DFT results

| Formula | Symmetry | System | Functional | Remark | Result |
|---|---|---|---|---|---|
| triclinic ZnInF₄ | P1 | - | r2SCAN meta-GGA | - | static relative permittivity 15.8 |
| orthorhombic La₃InS₆ | P2₁2₁2 | at 300 K | r2SCAN meta-GGA | - | 100 × F_cubic/F_harmonic at classical thermal displacements 18; 4ph percentage of the scattering rate of heat-carrying modes 5; percent of lattice heat conduction due to interband phonon tunneling 20 |
| monoclinic BiInSeS₂ | P2₁/m | - | r²SCAN+rVV10 | without LO-TO splitting | highest-frequency Γ mode without LO–TO splitting 296 cm⁻¹ |
| tetragonal NiIrSbO₆ | P4₂nm | at 600 K | r²SCAN+U | - | single-grain lattice thermal conductivity κl (a axis, 100 nm grain) 7.6 W/m-K; κL ∥ b (within one 100 nm grain) 7.6 W/m-K; single-grain lattice thermal conductivity κl (c axis, 100 nm grain) 8.8 W/m-K |
| monoclinic Zn₂TeS | Cm | - | r2SCAN meta-GGA | signs depend on the cell's orientation | d11 (SHG) 29.8 pm/V; d32 (SHG) -21.5 pm/V; d13 (SHG) -15.2 pm/V; d33 (SHG) 12.7 pm/V; d31 (SHG) 12.1 pm/V; d12 (SHG) -9.57 pm/V |
| triclinic CrVMoO₇ | P1̄ | - | r²SCAN+U | - | mean onsite force constant of the chromium atoms 336 N/m; mean onsite force constant of the vanadium atoms 767 N/m; mean onsite force constant of the molybdenum atoms 949 N/m; mean onsite force constant of the oxygen atoms 274 N/m |
| LaAgO2 | R-3m | electrons | HSE06 with spin–orbit coupling | - | thermopower at 300 K for a doping level of 1e+18 cm⁻³ -576 μV/K; thermopower at 300 K for a doping level of 1e+19 cm⁻³ -379 μV/K; thermopower at 300 K for a doping level of 1e+20 cm⁻³ -191 μV/K; thermopower at 300 K for a doping level of 1e+21 cm⁻³ -58 μV/K |
| monoclinic CoVO₄ | C2/m | - | r²SCAN+U | - | vibrational free energy F_vib at T = 50 K 84 meV/atom; vibrational free energy F_vib at T = 100 K 84 meV/atom; vibrational free energy F_vib at T = 200 K 78 meV/atom; vibrational free energy F_vib at T = 298 K 67 meV/atom; vibrational free energy F_vib at T = 600 K 0.0 meV/atom; vibrational free energy F_vib at T = 1000 K -142 meV/atom |
| rhombohedral AgMnIn₄S₈ | R3m | at 600 K | r2SCAN meta-GGA | - | 100 × F_cubic/F_harmonic at classical thermal displacements 30; 4ph percentage of the scattering rate of heat-carrying modes 20; percent of lattice heat conduction due to interband phonon tunneling 25 |
| tetragonal YPd₂Ge₂ | I4/mmm | - | r2SCAN meta-GGA | - | TCR at 300 K 0.35 % per K; electrical resistivity at 77 K 4.0 μΩ·cm; 8 nm wire resistivity at 300 K along the best of three axes 19 μΩ·cm; current-weighted electron mean free path at 300 K 6.2 nm; Drude scattering time τ at 300 K 7.9 fs; electronic contribution to the thermal conductivity at 300 K (Wiedemann–Franz law) 36 W/m-K |
| rhombohedral K₂Sn(NH₂)₆ | R3̄ | - | r2SCAN meta-GGA | - | frequency of the most intense IR-active phonon 712 cm⁻¹; integrated IR intensity (strongest peak) 588 km/mol; combined IR intensity of all vibrational modes 3568 km/mol; maximum polar-mode LO frequency ωLO 3505 cm⁻¹ |
| trigonal Mg₂Ga₂Se₅ | P3̄m1 | - | r²SCAN+rVV10 | - | vibrational free energy F_vib at T = 50 K 31 meV/atom; vibrational free energy F_vib at T = 100 K 27 meV/atom; vibrational free energy F_vib at T = 200 K 7 meV/atom; vibrational free energy F_vib at T = 298 K -24 meV/atom; vibrational free energy F_vib at T = 600 K -160 meV/atom; vibrational free energy F_vib at T = 1000 K -400 meV/atom |
| tetragonal AgZnPS₄ | I4̄ | - | r2SCAN meta-GGA | without LO-TO splitting | highest-frequency Γ mode without LO–TO splitting 533 cm⁻¹ |
| monoclinic ZnMo₂O₇ | P2₁ | - | r2SCAN meta-GGA | - | mean onsite force constant of the zinc atoms 153 N/m; mean onsite force constant of the molybdenum atoms 936 N/m; mean onsite force constant of the oxygen atoms 273 N/m |
| half-Heusler ScPdBi | - | holes in the valence band | HSE06 with spin–orbit coupling | - | thermopower at 300 K for a doping level of 1e+18 cm⁻³ 351 μV/K; thermopower at 300 K for a doping level of 1e+19 cm⁻³ 231 μV/K; thermopower at 300 K for a doping level of 1e+20 cm⁻³ 81 μV/K |
| BaAl2Te4 | P4/nbm | at 300 K | r²SCAN+rVV10 | - | median MFP of heat-carrying phonons 29 nm; median group velocity of heat-carrying phonons 1.6 km s⁻¹; median heat-carrier lifetime 17 ps |
| orthorhombic SrYCuTe₃ | Cmcm | - | r²SCAN with spin–orbit coupling | The undoped crystal's own electrons and holes change the coefficient by 10 μV/K or more up to 10¹⁹ per cm³ at 900 K, and the second set's often at heavier doping and lower temperature too. Those values hang on the gap, and on giving electrons and holes the same relaxation time. r2SCAN usually makes a gap too narrow. HSE06 gives these bands a gap of 0.97 eV | undoped thermopower S at 600 K with relaxation time inversely proportional to the DOS 72 μV/K; undoped thermopower S at 900 K with relaxation time inversely proportional to the DOS -25 μV/K |
| triclinic BaAg₂SnTeS₃ | P1 | - | r²SCAN with spin–orbit coupling | The undoped crystal's own electrons and holes change the coefficient by 10 μV/K or more up to 10¹⁸ per cm³ at 900 K, and the second set's often at heavier doping and lower temperature too. Those values hang on the gap, and on giving electrons and holes the same relaxation time. r2SCAN usually makes a gap too narrow. HSE06 gives these bands a gap of 1.31 eV | undoped thermopower S at 600 K with relaxation time inversely proportional to the DOS -122 μV/K; undoped thermopower S at 900 K with relaxation time inversely proportional to the DOS 140 μV/K |
| Bi2Al4O9 | Pbam | Bi 4f7/2 core level | HSE06 hybrid DFT | - | binding energy below the valence band edge 155.45 eV |
| BaSn3Te4 | Cmmm | - | r²SCAN with spin–orbit coupling | The undoped crystal's own electrons and holes change the coefficient by 10 μV/K or more up to 10¹⁸ per cm³ at 600 K and up to 10¹⁹ at 900 K, and the second set's often at heavier doping and lower temperature too. Those values, of which some even have their sign reversed, hang on the gap, and on giving electrons and holes the same relaxation time. r2SCAN usually makes a gap too narrow. HSE06 gives these bands a gap of 0.41 eV | undoped thermopower S at 300 K with relaxation time inversely proportional to the DOS 200 μV/K; undoped thermopower S at 600 K with relaxation time inversely proportional to the DOS 95 μV/K; undoped thermopower S at 900 K with relaxation time inversely proportional to the DOS 20 μV/K |
| rhombohedral CsDyS₂ | R3̄m | - | r²SCAN+rVV10 | - | minimum Dy–S interatomic distance 2.76 Å; minimum Cs–S interatomic distance 3.46 Å |
| DyP | Fm-3m | holes | HSE06 hybrid DFT | - | thermopower at 600 K for a doping level of 1e+18 cm⁻³ -10 μV/K; thermopower at 600 K for a doping level of 1e+19 cm⁻³ -10 μV/K; thermopower at 600 K for a doping level of 1e+20 cm⁻³ -6 μV/K; thermopower at 600 K for a doping level of 1e+21 cm⁻³ 29 μV/K |
| Sn4TeSe2S | P2/m | holes | r²SCAN with spin–orbit coupling | The undoped crystal's own electrons and holes change the coefficient by 10 μV/K or more up to 10¹⁹ per cm³ at 300 K, up to 10²⁰ at 600 K and up to 10²⁰ at 900 K, and the second set's often at heavier doping and lower temperature too. Those values, of which some even have their sign reversed, hang on the overlap, and on giving electrons and holes the same relaxation time. r2SCAN can close a real gap. HSE06 gives these bands no gap | thermopower at 900 K for a doping level of 1e+18 cm⁻³ 9 μV/K; thermopower at 900 K for a doping level of 1e+19 cm⁻³ 17 μV/K; thermopower at 900 K for a doping level of 1e+20 cm⁻³ 97 μV/K; thermopower at 900 K for a doping level of 1e+21 cm⁻³ 103 μV/K |
| AlVW2O8 | P2/c | at 300 K | r²SCAN+U | - | 100 × F_cubic/F_harmonic at classical thermal displacements 14; 4ph percentage of the scattering rate of heat-carrying modes 3; percent of lattice heat conduction due to interband phonon tunneling 4 |